Calculated properties

Task: estimate the r²SCAN+rVV10 result for MoIn₂O₆ in No. 136.
Answer: computed band gap 1.34 eV

Task: estimate the DFT (r2SCAN) result for Mg₄Al₃Ru(HPO₄)₄(PO₄)₄·8H₂O in No. 1.
Answer: computed band gap 1.11 eV

Task: estimate the hybrid DFT (HSE06) result for AsS (arsenic monosulfide) in No. 60.
Answer: computed band gap 1.21 eV
When AsS (α-realgar, P21/c) is measured, the band gap is 2.4 eV.

Task: estimate the DFT (r2SCAN) result for NASICON-type RbZr₂As₃O₁₂.
Answer: computed band gap 5.23 eV